Calculated properties

α-quartz SiO2, Mg-S pair (Mg_Si–S_O), charge -1, spin 1/2, about C1 symmetry, nucleus: Si with 3 O at 1.61 Å and 1 S at 2.08 Å, 2.08 Å from the atom with the most spin by HSE06 => net spin on the atom (in its Voronoi cell) 0.020 electrons, net s spin on the atom (in its PAW sphere) -0.003 electrons, net p spin on the atom (in its PAW sphere) -0.003 electrons, net d spin on the atom (in its PAW sphere) 0.004 electrons
amorphous oxide with a metal composition of In:Ga:Zn = 3:2:1, Zn atom (with a share of the trapped electrons; neighbours O at 1.96, 2.01 and 2.15 Å; nearest metal Ga at 2.70 Å; 2.2 Å from the defect) at interstitial H (charge -1; as a hydroxyl; nearest metals Zn at 2.2 Å, Zn at 2.4 Å, Zn at 2.5 Å, In at 3.0 Å and In at 3.1 Å) by r2SCAN (remark: not checked against measurements; a learned potential made the glass; the structure isn't a minimum in HSE06; it may ionize in a larger cell; metals trap two of the electrons, and in HSE06 such forms are almost never as stable as charge +1; without the cell's charged background, about 0.2 eV higher per unit of positive charge; with the core hole its sign may differ) => initial-state Zn 1s binding-energy shift (relative to its element's mean in the defect-free film) 0.76 eV, initial-state Zn 1s binding-energy shift (relative to the same atom without the defect) 0.95 eV
NH3-mediated hydrolytic cleavage of the Ge–H bond of GeH3-H in water, 3 additional explicit water molecules, 1 M etchant, direct pathway without adduct formation by ωB97M-V/C-PCM//B3LYP-D4 (remark: this method missed its lab check) => Gibbs energy of the reactant complex relative to the separated reactants (25 °C) 36.8 kJ/mol, Gibbs energy of the transition state relative to the separated reactants (Ge-O forms, Ge-H breaks and H transfer, 25 °C) 153.0 kJ/mol, Gibbs energy of the product complex relative to the separated reactants (25 °C) 24.9 kJ/mol
monoclinic ZrO2 [No. 14], La on the Zr site (La_Zr), charge +2, spin 3/2, about C1 symmetry, nucleus: Zr with 7 O at 2.03 to 2.33 Å, 9.43 Å from the atom with the most spin by HSE06 (remark: a lower, rearranged state exists; the isotropic part is numerically unsure by about 3 MHz; the isotropic part lacks core polarization) => principal ⁹¹Zr hyperfine value (smallest in size) -1.36 MHz, principal ⁹¹Zr hyperfine value (middle in size) -1.44 MHz, principal ⁹¹Zr hyperfine value (largest in size) -5.64 MHz
gaseous Ti(SiMe3)(OMe)3, name: trimethoxo(trimethylsilyl)titanium by binary-encounter-Bethe (BEB) theory on G0W0 levels//ωB97X-D3(BJ) (remark: not checked against measurements) => electron-impact ionization rate coefficient (Maxwellian electrons, kT = 2 eV) 1.1e-15 m³/s, electron-impact ionization rate coefficient (Maxwellian electrons, kT = 3 eV) 7.5e-15 m³/s, electron-impact ionization rate coefficient (Maxwellian electrons, kT = 5 eV) 4.6e-14 m³/s, electron-impact ionization rate coefficient (Maxwellian electrons, kT = 10 eV) 2.3e-13 m³/s
a-InGaZnO4 (6.9 OH/nm²), band of the Ga-O stretch of O bonded to Ga and Si (mixed with the Si-O stretch of O bonded to Ga and Si; one mode per cell) at the reacting site before the step O-SiH3* + H2O → O-SiH2(OH)* + H2 (earlier: SiH3(NiPr2) binds at O-H and loses NiPr2 as HNiPr2), 1.2 nm² surface cell by PBEsol (remark: one small patch, and a learned potential made the glass) => mean length of the stretching bonds 1.796 Å
amorphous In-Ga oxide (In:Ga = 1:2), O atom (neighbours Ga at 1.86 Å (which has 5 O), Ga at 1.93 Å (5 O), In at 2.44 Å (6 O); 2.87 Å from the defect) at an O vacancy (charge +2; the missing O was bonded to 1 In and 2 Ga; nearest metals Ga at 2.1 Å, Ga at 2.4 Å, Ga at 2.8 Å, In at 3.2 Å and Ga at 3.4 Å) by HSE06 on r2SCAN geometries (remark: such values missed their lab check; a learned potential made the glass; includes a lasting rearrangement of the glass) => quadrupole coupling C_Q of ¹⁷O 5.71 MHz, field-gradient asymmetry η 0.39
OH-covered Rh(100), supercell area of 1.16 nm² by rev-vdW-DF2 => work function (0.9 per nm²) 5.27 eV, mean Bader charge per adsorbate (0.9 per nm²) -0.42 e, work function (3.4 per nm²) 5.16 eV, mean Bader charge per adsorbate (3.4 per nm²) -0.42 e, work function (6.9 per nm²) 4.94 eV, mean Bader charge per adsorbate (6.9 per nm²) -0.42 e